Computed values

According to r²SCAN+rVV10, Al_6 supported on non-terminated Si(100) with a p(2×2) buckled-dimer structure (unreacted with the surface) (remark: this method missed its lab check; the flat form isn't level) has an energy of the heaped or upright form less the flat-lying form of 1.31 eV.
At the harmonic transition-state theory on r²SCAN+rVV10//rev-vdW-DF2 level, the reaction CHCCCHCC* → CCCHCC* + CH* on Ru(10-11) (remark: the same calculation in rev-vdW-DF2 missed its lab check on barriers; no saddle, as the path falls straight to the products) shows a log10 of the forward rate constant in s⁻¹ (200 °C) of 3.2, a log10 of the forward rate constant in s⁻¹ (300 °C) of 4.9, a log10 of the forward rate constant in s⁻¹ (400 °C) of 6.1 and a log10 of the backward rate constant in s⁻¹ (300 °C, per site at unit coverages) of -1.8.
At the detailed balance with unit sticking on r²SCAN+rVV10//rev-vdW-DF2 level, CH₃I adsorbed on the Al-terminated RuAl(100) surface (remark: the same calculation in rev-vdW-DF2 missed its lab check on binding energies) shows a log10 of the desorption rate constant in s⁻¹ (200 °C) of 9.8, a log10 of the desorption rate constant in s⁻¹ (300 °C) of 10.6 and a log10 of the desorption rate constant in s⁻¹ (400 °C) of 11.1.
At the r2SCAN level, an O atom (bonded to 3 In; 3.24 Å from the defect) at interstitial H (charge +1; as a hydroxyl; nearest metals Ga at 2.6 Å, In at 2.6 Å, In at 2.6 Å, In at 3.0 Å and Zn at 3.2 Å) in non-crystalline In–Ga–Zn oxide with [In]:[Ga]:[Zn] = 3:1:1 (remark: not checked against measurements; a learned potential made the glass; without the cell's charged background, about 0.2 eV higher per unit of positive charge; with the core hole its sign may differ) shows an initial-state O 1s binding-energy shift (relative to its element's mean in the defect-free film) of -0.37 eV and an initial-state O 1s binding-energy shift (relative to the same atom without the defect) of 0.08 eV.